Sb8Se3Te [P3m1], -1.2% biaxial strain in the (0001) plane | PBEsol (remark: doubtful) | density of states N(E) averaged over approximately EF ± 0.4 eV: 0.429 states/eV per atom
L12 Fe3Ga, ISPIN = 1 | PBE | density of states N(E) averaged over approximately EF ± 0.4 eV: 2.392 states/eV per atom | total energy with respect to the ferromagnetically initialised solution: 507.4 meV per Fe atom
IIn2P [P3m1, #156], pressurized to 3 GPa | PBE+D3(BJ) | density of states N(E) averaged over approximately EF ± 0.4 eV: 0.224 states/eV per atom
molybdenum digermanide [Pnma, #62], +2.4% uniaxial deformation along [100] | r2SCAN | density of states N(E) averaged over approximately EF ± 0.4 eV: 0.135 states/eV per atom